DFT results

Tc2ThSi2 (space group I4/mmm); isotropic Eliashberg theory in r²SCAN; superconducting temperature by isotropic Eliashberg theory in r2SCAN: 4.7 K
TaGe (space group P213); isotropic Eliashberg theory in r²SCAN; superconducting temperature by isotropic Eliashberg theory in r2SCAN: 0.0 K
Ta2TiC3 (space group P-3m1); isotropic Eliashberg theory in r²SCAN; superconducting temperature by isotropic Eliashberg theory in r2SCAN: 6.3 K
CoW2B2 (space group Immm); isotropic Eliashberg theory in r²SCAN; superconducting temperature by isotropic Eliashberg theory in r2SCAN: 0.1 K
ZrTi3N4 (space group R-3m); isotropic Eliashberg theory in r²SCAN; superconducting temperature by isotropic Eliashberg theory in r2SCAN: 12.2 K
CaNiGeN (space group P4/nmm); isotropic Eliashberg theory in r²SCAN; superconducting temperature by isotropic Eliashberg theory in r2SCAN: 0.0 K